Calculated properties

Ca on Ga's site next to Li on Ga's site in wurtzite GaN (P63mc) (charge -2, spin 1/2, about Cs symmetry, nucleus: Ga with 4 N at 1.94 to 1.96 Å, 3.35 Å from the atom with the most spin) was studied in HSE06 (remark: the isotropic part lacks core polarization), where its principal ⁶⁹Ga hyperfine value (smallest in size) equals -5.07 MHz, its principal ⁶⁹Ga hyperfine value (middle in size) equals -6.33 MHz and its principal ⁶⁹Ga hyperfine value (largest in size) equals -6.72 MHz.